amorphous In-Ga-Zn-O (In:Ga:Zn = 1:4:1), Ga atom (neighbours O at 1.87, 1.89, 1.98 and 2.30 Å; nearest metal Ga at 3.13 Å; 1.72 Å from the defect) with the most spin in its sphere at an O vacancy (charge +1; the missing O was bonded to 2 Ga and 1 Zn; nearest metals Ga at 1.7 Å, Ga at 2.5 Å, Zn at 2.6 Å, Ga at 2.9 Å and Ga at 3.5 Å) by LAK on r2SCAN geometries (remark: a learned potential made the glass; it may ionize in a larger cell; this form is never the stable one in HSE06) -> s-orbital spin population in the atom's PAW sphere 0.173 electrons, p-projected spin density integrated over the atomic PAW sphere 0.100 electrons, d-orbital spin population in the atom's PAW sphere -0.001 electrons
monoclinic ZrO2 in P21/c, C on O's site next to C on O's site, charge -1, spin 1/2, on the O site with 4 Zr at a mean 2.21 Å and the O site with 3 Zr at a mean 2.09 Å, about C1 symmetry, nucleus: C with 1 C at 1.44 Å and 3 Zr at 2.17 to 2.26 Å, part of the defect and with the most spin by r2SCAN on HSE06 geometries (remark: this charge is never the stable one) -> site spin magnetisation (Voronoi-cell integration) 0.358 electrons
SiH₂(NH₂)-H cluster modelling H-rich nitride or polysilazane, with its Si-H bond oxidized by H₂O₂ in aqueous solution, 3 additional explicit water molecules, 1 M etchant, stepwise oxidation by LC-ωPBE-D3(BJ)/SMD//B3LYP-D4 (remark: this method missed its lab check; probably overstates the barrier, as another protonated group would leave first) -> activation free energy at 25 °C (largest rise from the reactants or any earlier minimum) 115.8 kJ/mol, log10 of the reaction rate per bond in 1/s from the Eyring equation at 25 °C with 1 M etchant -7.5
a bilayer of BiTeBr (Te-Bi-Br from the bottom) sliding from AbC AcB to AbC BaC stacking, sites lettered from the bottom, anions in capitals by optB86b-vdW (remark: not checked against measurements) -> lattice constant (fixed at the monolayer value) 4.265 Å, Δ(V_vac,top − V_vac,bottom) -16.3 mV, 2D ferroelectric polarization (half the magnitude of the out-of-plane dipole change per area on switching) 0.072 pC/m
one Au atom adsorbed on the Ru(0001) slab with an applied equibiaxial tensile strain of 3% by transition-state theory on RPBE with r2SCAN+rVV10's prefactor (remark: not checked against measurements) -> hopping rate per path in the easiest direction at 25 °C 2.5e+10 s⁻¹, hopping rate per path in the easiest direction at 100 °C 5.4e+10 s⁻¹
cubic yttrium sesquioxide in Ia-3, Ge_{Y} center, at the Y site with 6 O neighbors (average distance 2.28 Å), spin moment 0 μB in the -1 charge state and 1 μB in the -2 charge state, with the -1 charge state in a metastable structure by r2SCAN (remark: one vibration describes it poorly; from an extrapolated curve; such barriers missed their lab check, and real ones can be far lower) -> Marcus electron-capture barrier, q = -1 0.16 eV
hydroxylated α-cristobalite SiO₂(101) (single silanols, 4.9 OH/nm²), band of the rock of CH3 bonded to O (4 modes per cell) at the reacting site after the step O-Hf(OMe)3* + H2S → O-Hf(OMe)2(SH)* + MeOH (earlier: Hf(OMe)4 monomer binds at O-H and loses OMe as MeOH), in-plane cell area of 1.6 nm² by r2SCAN+rVV10 (remark: such values missed their lab check in r2SCAN+rVV10; the product may have lower forms) -> intensity-weighted band center in the harmonic approximation 1180 1/cm, ω_harm (D in place of H) 912 1/cm
H interstitial near the SiO₂/Si(001) interface (model 2), 1.2 Å into the Si from interface 1, bonded to 2 Si at charge +1, bonded to 1 O at charge -1 by TASK (remark: one site in one model; the same calculation in HSE06 missed its lab check) -> Et − Ev (+1/0), Si 0.36 eV
clean W(110) + 7.1 F/nm², recoil ejection of WF from the surface, outward kick normal to the surface on all of WF including shared ligands, 10 W-W, 1 W-F, 1 F-W bonds to the surface, W 1.55 Å below the highest atom, A = 0.85 nm², T = 0 K by r2SCAN+rVV10 on r2SCAN geometries (remark: the same calculation in r2SCAN missed its lab check on differences between elements' cohesive energies) -> neutral WF removal energy at frozen geometry 10.28 eV
amorphous InZnO_x (In/Zn = 1/2), In atom (bonded to 5 O; 2.95 Å from the defect) at an O vacancy (charge +2; the missing O was bonded to 2 In and 2 Zn; nearest metals Zn at 2.3 Å, Zn at 2.3 Å, In at 2.7 Å, In at 3.0 Å and Zn at 3.0 Å) by HSE06 on r2SCAN geometries (remark: such values missed their lab check, which had only other elements; a learned potential made the glass) -> C_Q(¹¹⁵In) -155 MHz
titanium(III) nitride in Fm-3m, ordered alloy with V substituting for 1 of 8 Ti atoms, neutral Ti7VN8 cell of symmetry Fm-3m, in tension along [100], other stresses relaxed by RPBE (remark: not checked against measurements; earlier instabilities weren't tested; the pure host has one before its peak) -> ideal tensile strength σ_ideal at the first Cauchy stress maximum 28.2 GPa, ε_eng at peak tensile stress 13.6 %
fluorinated rutile SnO2(110), with 9.3 F per nm², reaction Sn* + 4 F* + 4 H2(g) → Sn vacancy + SnH4(g) + 4 HF(g) at a top Sn atom (originally bonded to 5 O and 1 F), 1.29 nm² cell by RPBE//r2SCAN+rVV10 (remark: r2SCAN+rVV10 missed its lab check on which materials etch; sensitive to the slab's thickness; the last uptake includes an O atom's return to its site) -> overall reaction energy per atom removed 3.87 eV
In(OH)₂(H₂O)-PH₂ + H₂O₂ reaction in water (In–P bond oxidation, cluster model of InP), 6 additional explicit water molecules, 1 M etchant, stepwise oxidation by ωB97M-V/SMD//B3LYP-D4 (remark: this method missed its lab check; probably too high, as this functional overestimates saddles with a long O-O bond; includes the metal's uptake of water; the metal may hold too few waters) -> electronic energy of transition state 2 with respect to the isolated reactants, P-O formation, In-P cleavage and O-O cleavage 34.1 kJ/mol
asymmetric-dimer Si₀.₅Ge₀.₅(100)-p(2×2) dosed from the pristine state to 6.5 adsorbed O per nm², removal of one surface atom as GeO(g), surface area of 1.23 nm² per cell by r2SCAN+rVV10 (remark: not checked against measurements; a rebuilt layer, which a real surface needn't reach; an upper bound; one random arrangement of the alloy) -> E_removal (easiest site found, any ligands from the surface) 3.93 eV
amorphous In-Ga-Zn-O (In:Ga:Zn = 1:2:1), Ga atom (bonded to 4 O at 1.84 to 1.93 Å), non-defective cell, melt-quench realization 6 by r2SCAN with semicore states (remark: such values missed their lab check; a learned potential made the glass) -> quadrupole interaction constant C_Q of the ⁷¹Ga nucleus 24.3 MHz
transition state of the gas-phase reaction Hf(N(CH3)2)3Cp + cyclo[CH2SiH2CH2SiH2] → Hf(CH2SiH2CH2SiH2(cyclo[CHCHCHCHCH]))(N(CH3)2)3, singlet path; second reactant: a molecular model of a carbosilane ring of two Si; surface modeled: a low-k organosilicate by ωB97X-D3(BJ) (remark: another of the model's groups binds in the highest saddle, which may lie too low) -> C–Si Mayer BO (additional inter-reactant bond) 0.21, net charge of the first reactant fragment from Hirshfeld population analysis -0.05 e
excess Pt atom in non-crystalline Al₂O₃, defect charge +1, EF at mid-gap, mean over cells (lowest-energy site in each) by DD-PBE0 on r2SCAN geometries (remark: not checked against measurements; a learned potential made the glass) -> dissolution energy with respect to a free Pt atom -1.91 eV
amorphous In-Ga-Zn-O (In:Ga:Zn = 3:1:1), O atom (bonded to 1 In, 1 Ga and 1 Zn; 3.53 Å from the defect) at interstitial H (charge +1; as a hydroxyl; nearest metals Ga at 2.4 Å, In at 2.6 Å, Ga at 2.6 Å, In at 2.9 Å and In at 2.9 Å) by HSE06 on r2SCAN geometries (remark: such values missed their lab check; a learned potential made the glass) -> ¹⁷O quadrupolar coupling constant C_Q 4.19 MHz
α-molybdenum(IV) telluride, Fe_{Mo} center by r2SCAN+rVV10 with HSE06 band edges (remark: a further charge may be stable; this method missed its lab check) -> highest thermodynamically stable charge state 1 e, lowest stable charge state -1 e
hexagonal La2O3 in P-3m1, Ge on La's site next to Ge on La's site, in its lowest form at each charge by HSE06 (remark: its two charges lie on unlike sites or axes; it may have changed its form; not checked against measurements) -> thermodynamic transition level ε(0/-2) relative to the valence band maximum under -2% biaxial strain in the (001) plane 3.823 eV
a bilayer of GaSe-type GaInS2 (S-In-Ga-S from the bottom) on GaSe-type GaInS2 (S-Ga-In-S from the bottom) in AbbA BaaB stacking, sites lettered from the bottom, anions in capitals by rev-vdW-DF2 (remark: not checked against measurements) -> interlayer distance between facing atomic planes 3.025 Å, interlayer shear mode (SM) frequency for rigid layers 14.3 1/cm, ω_LBM (rigid layers) 29.2 1/cm
amorphous GaZnO_x (Ga/Zn = 5/1), O atom (bonded to 2 Ga and 1 Zn; 2.85 Å from the defect) at an O vacancy holding two H (charge +2; as one H on metal and a hydroxyl; the missing O was bonded to 3 Ga; nearest metals Ga at 1.6 Å, Ga at 2.6 Å, Ga at 3.0 Å, Ga at 3.3 Å and Ga at 3.3 Å) by HSE06 on r2SCAN geometries (remark: such values missed their lab check; a learned potential made the glass) -> ¹⁷O quadrupolar coupling constant C_Q -5.89 MHz
amorphous Si3N4 with 4.3 NH2 and 4.3 NH per nm², band of the bend of NH bonded to two Si (mixed with the antisymmetric Si-N stretch of NH bonded to two Si; the higher in wavenumber of 2 such; one mode per cell) at the reacting site before the step N-H* + Hf(NMe2)4 → N-Hf(NMe2)3* + HNMe2, 1.2 nm² cell by r2SCAN+rVV10 (remark: not checked against measurements; one small patch, and a learned potential made the glass) -> infrared band strength per cell for out-of-plane polarisation 6.0 km/mol
gas-phase process NbF₅·py + e⁻ → NbF₅⁻ + py⁺ + e⁻, py: pyridine by ωB97M-V//ωB97X-D3(BJ) (remark: not checked against measurements) -> thermodynamic energy threshold E_thr at 0 K 8.48 eV